Simulation summary

| formula | symmetry | case | method | remark | result |
|---|---|---|---|---|---|
| ordered Si2.5Ge0.5C2 | Imm2 | under biaxial strain of -2.25% in the (001) plane | LDA | - | DOS within ~0.2 eV of E_F 0.092 states/eV per atom |
| Co2Ni | P-3m1 | - | WC | - | DOS within ~0.2 eV of E_F 0.968 states/eV per atom; mean Fermi velocity ⟨v_F⟩ 3.283 10⁵ m/s; spin polarization near E_F -67.02 %; highest spin moment of any atom 1.669 μB |
| MoSbI | P-6m2 | under an applied pressure of 1.5 GPa | PBE | - | DOS within ~0.2 eV of E_F 1.031 states/eV per atom |
| BaSrRu2O6 (barium strontium ruthenium oxide) | Fm-3m | - | PBEsol | - | DOS within ~0.2 eV of E_F 0.566 states/eV per atom; spin polarization near E_F 8.36 %; highest spin moment of any atom 1.000 μB |
| Be2YNbSi2 (beryllium yttrium niobium silicide) | P-3m1 | under biaxial strain of +1% in the (0001) plane | PBEsol | - | DOS within ~0.2 eV of E_F 0.209 states/eV per atom; E_strain 2.518 meV per atom; average in-plane stress (σ_xx + σ_yy)/2 (tensile > 0) 2.898 GPa |
| BaZrO2 (barium zirconium oxide) | R3m | -3% [0001] uniaxial strain, lateral dimensions fixed | PBEsol | doubtful | DOS within ~0.2 eV of E_F 0.336 states/eV per atom |
| MgCNi3 | Pm-3m | under biaxial strain of -1.6% in the (001) plane | PBEsol | - | DOS within ~0.2 eV of E_F 0.842 states/eV per atom; E_strain 7.016 meV per atom; average in-plane stress (σ_xx + σ_yy)/2 (tensile > 0) -6.787 GPa |
| Ru2Co2CuAl3 intermetallic | P2/m | - | LDA | - | DOS within ~0.2 eV of E_F 0.985 states/eV per atom |
| Ta3W4Ag | Pm | at 5 GPa | LDA | - | DOS within ~0.2 eV of E_F 0.671 states/eV per atom |
| Pr2O3 (praseodymium oxide) | P-3m1 | - | PBEsol | - | DOS within ~0.2 eV of E_F 2.181 states/eV per atom; spin polarization near E_F 100 %; highest spin moment of any atom 1.857 μB |
| ZrHfCN | R3m | under biaxial strain of -3% in the (0001) plane | PBE | - | DOS within ~0.2 eV of E_F 0.240 states/eV per atom; mean Fermi velocity ⟨v_F⟩ 8.533 10⁵ m/s |
| Si3GeSn2 | Imm2 | - | LDA | doubtful | DOS within ~0.2 eV of E_F 0.046 states/eV per atom |